Calculated properties

| crystal | space group | system | functional | remark | surface energy per unit area [J m⁻²] |
|---|---|---|---|---|---|
| (22-1) monoclinic Ga15 Ge8 S8 Tl1 surface | #5 | - | DFT (r2SCAN) | - | 0.6 |
| Ba7Cr(O2)8 | Cm | (010) surface | DFT (r2SCAN) | perhaps lowered by a distortion | 0.4 |
| (021) orthorhombic In1 Se6 Y3 surface | #36 | - | r2SCAN+rVV10 | - | 0.7 |
| (11-23) rhombohedral Mg2 Rh1 Zn3 surface | #166 | - | DFT (r2SCAN) | - | 1.3 |
| Y4CI5 | C2/m | (20-1) surface | r2SCAN+rVV10 | - | 0.3 |
| (101) orthorhombic Ga2 Hf1 Pd1 surface | #62 | - | DFT (r2SCAN) | - | 1.5 |
| (211) cubic antiperovskite Ni$_{3}$CuN surface | - | - | DFT (r2SCAN) | - | 2.0 |
| (112) tetragonal ordered Ag$_{2}$MgGe$_{0.875}$Si$_{0.125}$O$_{4}$ surface | #82 | - | DFT (r2SCAN) | - | 0.9 |
| (101) tetragonal Al12 Pb1 surface | #139 | - | DFT (r2SCAN) | - | 0.8 |
| TaWSi4 | P4/mmm | (001) surface | DFT (r2SCAN) | - | 2.4 |
| (10-1) monoclinic Na1 Sb1 surface | #14 | - | r2SCAN+rVV10 | - | 0.3 |
| Ca3MoO6 | P21/c | (100) surface | r2SCAN+rVV10 | - | 1.2 |